1. C6H9N5O4 [P-1]: r2SCAN+rVV10 bulk/shear modulus ratio 2.26, longitudinal acoustic velocity 4.29 km/s, sound velocity v<sub>T</sub> (shear mode) 2.26 km/s, average sound velocity 2.53 km/s, Debye temperature (Θ<sub>D</sub>) 364 K, amorphous limit of the lattice thermal conductivity 1.1 W/(m K)
2. CrGaRu [#107]: r2SCAN interband part of Im ε(ω) at a photon energy of 3 eV 21, interband part of Im ε(ω) at a photon energy of 5 eV 11
3. CrMo<sub>4</sub>V<sub>4</sub> [#139]: r2SCAN elastic shear modulus 88.8 GPa, tensile modulus 234 GPa, Poisson coefficient 0.32, density ρ 8.36 g/cm^3, bulk modulus −V(∂P/∂V) 211 GPa, universal anisotropy index A^U 0.51
4. VCo9Al2 [P4/mmm]: r2SCAN N(E<sub>F</sub>) 0.71 per eV per atom